First-principles data

## V4Mo3Rh in Pmmm
DFT (r2SCAN) results
electrons per atom (filled shells, V 3d): 3.8
band centre from the Fermi level (filled shells, V 3d): -2.03 eV
electrons per atom (filled shells, Mo 4d): 5.4
band centre from the Fermi level (filled shells, Mo 4d): -2.39 eV
electrons per atom (filled shells, Rh 4d): 8.2
band centre from the Fermi level (filled shells, Rh 4d): -3.70 eV

## FeSr2O3 in Immm
r²SCAN+U results
electrons per atom (filled shells, Fe 3d): 6.1
band centre from the valence band top (filled shells, Fe 3d): -4.08 eV
electrons per atom (filled shells, O 2p): 5.3
band centre from the valence band top (filled shells, O 2p): -2.70 eV